Formula & Space group & Functional & Remark & Enthalpy of formation [eV/atom] & experiment \\
\hline
Cr1 Pt3 Se8 & P2/m, No. 10 & LDA & doubtful: it includes the strain energy of another functional's geometry & -0.4 & - \\
AlSb & F-43m & PBE & - & -0.2 & formation enthalpy = -50.2 kJ/mol (cubic, 298 K) \\